First-principles data

Si6C5Ge (Pmm2) / PET-OMAD-S (machine-learned potential) / ΔEf -0.05 eV per atom
HfSi2O6 (C222) / HSEsol / calculated Eg 6.61 eV
ordered NiGe0.25Si0.75 (Pm), +1.2% biaxial strain in the (010) plane / SevenNet-l3i5 (machine-learned potential) / mean atomic volume 12.6 A^3/atom
Ge2CO6 (C2), -1.6% biaxial strain in the (001) plane / SevenNet-l3i5+D3(BJ) (machine-learned potential) / elastic strain energy 2.038 meV/atom / mean biaxial stress (tension positive) -1.814 GPa
MoSeTe, two-dimensional structure / DFT-PBEsol / calculated direct band gap 0.326 eV
ordered Pt2Ge1.5Si1.5 (P-6m2) / DFT-PBEsol / mean atomic volume 16.9 A^3/atom
Li3Mn2Si (Fd-3m) / DFT-PBE / mean atomic volume 15.6 A^3/atom
BaPbTi2O6 (P4mm) / DFT-PBEsol / mean atomic volume 12.7 A^3/atom